Simulation summary

*Mo(CH2CHCHCH2)3 → *Mo(CH2CHCHCH2)2(CH2CHCCH2) + *H on NH*-precovered Mo(110), 9.1 NH* nm⁻², 1.75 nm² of surface per periodic cell; r²SCAN+rVV10//rev-vdW-DF2 (remark: the same calculation in rev-vdW-DF2 missed its lab check on clean surfaces' barriers; the layer has a lower arrangement that the search missed; any barrier to entering the layer is left out); apparent activation energy relative to the gas-phase reactant -1.22 eV
reaction Ni(CH2CHCH2)2* → Ni(CH2CHCH2)* + CH2CHCH2* on Ni/Si-terminated NiSi(111) precovered with 5.2 I per nm², 1.16 nm² of surface per periodic cell; r²SCAN+rVV10//rev-vdW-DF2 (remark: the same calculation in rev-vdW-DF2 missed its lab check on clean surfaces' barriers; the saddle has no imaginary mode on a rigid slab; the surface itself rearranges); apparent activation energy relative to the gas-phase reactant -0.86 eV; ΔΔE_TS (covered − clean, each vs. gas phase) 2.07 eV
elementary step Al(CH3)2Cl* → Al(CH3)2* + Cl* on NiAl(110) (Al/Ni termination, CO precoverage 8.5 nm⁻²), 0.94 nm² of surface per periodic cell; rev-vdW-DF2 (remark: this method missed its lab check on clean surfaces' barriers; the saddle has no imaginary mode on a rigid slab; any barrier to entering the layer is left out); apparent activation energy relative to the gas-phase reactant -0.22 eV
reaction Rh(CH2CHCHCH2)(Cp)* → Rh(CH2CHCHCH2)* + (Cp)* on Rh(211) precovered with 1.7 (Cp) per nm², 1.78 nm² of surface per periodic cell; RPBE//rev-vdW-DF2 (remark: the layer rearranges into a higher form than its reference, and a lower one may exist; the search may have missed a lower arrangement of the layer); apparent activation energy relative to the gas-phase reactant 0.65 eV
reaction TaCl5* → TaCl4* + Cl* on Al-terminated Al3Ta(110) precovered with 7.2 Cl per nm², 1.4 nm² of surface per periodic cell; rev-vdW-DF2 (remark: this method missed its lab check on clean surfaces' barriers; the barrier may be far too high, as the path may not begin at the reactant's lowest pose; the surface itself rearranges; counts from the reactant's rearranged layer; may include a further rebuilding of the surface; DFT didn't follow the whole path); apparent activation energy relative to the gas-phase reactant 0.55 eV
the reaction Cu(P(CH3)3)(acac)* → Cu(P(CH3)3)* + acac* on Al-terminated θ-CuAl2(001) precovered with 8.2 O per nm², 1.83 nm² cell, acac: acetylacetonate; rev-vdW-DF2 (remark: this method missed its lab check on clean surfaces' barriers; the layer has a lower arrangement that the search missed; the saddle has no imaginary mode on a rigid slab; the surface itself rearranges; counts from the reactant's rearranged layer; the search may have missed a lower arrangement of the layer; any barrier to entering the layer is left out; the saddle is mainly another motion than the bond's breaking); apparent activation energy relative to the gas-phase reactant -3.54 eV
Al(CH3)2Cl* dissociation to Al(CH3)2* + Cl* on the (110) face of Al-terminated Al3Ti carrying 3.6 N(CH3)2 per nm², 1.4 nm² of surface per periodic cell; optB88-vdW//rev-vdW-DF2 (remark: the same calculation in rev-vdW-DF2 missed its lab check on clean surfaces' barriers; the layer rearranges into a higher form than its reference, and a lower one may exist; any barrier to entering the layer is left out); apparent activation energy relative to the gas-phase reactant -0.35 eV
the reaction SiH2I2* → SiH2I* + I* on Si-terminated Mo3Si(110) precovered with 7.4 Br per nm², 1.35 nm² cell; RPBE//rev-vdW-DF2 (remark: the layer rearranges into a higher form than its reference, and a lower one may exist; any barrier to entering the layer is left out); apparent activation energy relative to the gas-phase reactant 3.18 eV
the reaction SiI3N(C(CH3)(NCH3))(CH3)* → SiI2N(C(CH3)(NCH3))(CH3)* + I* on Co/Si-terminated CoSi2(110); optB88-vdW//rev-vdW-DF2 (remark: the same calculation in rev-vdW-DF2 missed its lab check; the saddle has no imaginary mode on a rigid slab; DFT didn't follow the whole path); apparent activation energy relative to the gas-phase reactant -1.07 eV
surface reaction SiF3N(CH3)2* → N(CH3)2* + SiF3* on tetragonal MoSi2(110) (Mo/Si termination); RPBE//rev-vdW-DF2 (remark: DFT didn't follow the whole path); apparent activation energy relative to the gas-phase reactant 1.00 eV
Co(CH2CHCH2)(CO)3(ads) → Co(CH2CHCH)(CO)3(ads) + H(ads) over H-precovered (15.4 per nm²) Co/Si-terminated CoSi(100), 1.56 nm² of surface per periodic cell; r²SCAN+rVV10//rev-vdW-DF2 (remark: the same calculation in rev-vdW-DF2 missed its lab check on clean surfaces' barriers; the slab's lower magnetic state isn't used); apparent activation energy relative to the gas-phase reactant -0.29 eV; ΔΔE_TS (covered − clean, each vs. gas phase) 1.46 eV
the reaction NbF5* → NbF4* + F* on Si-terminated NbSi2(10-12) precovered with 16.9 Nb per nm², 1.53 nm² cell; optB88-vdW//rev-vdW-DF2 (remark: the same calculation in rev-vdW-DF2 missed its lab check on clean surfaces' barriers; the surface itself rearranges; the layer rearranges into a lower form than its reference; the layer is metastable; only an estimate, as no saddle converged); apparent activation energy relative to the gas-phase reactant -5.11 eV; ΔΔE_TS (covered − clean, each vs. gas phase) -4.34 eV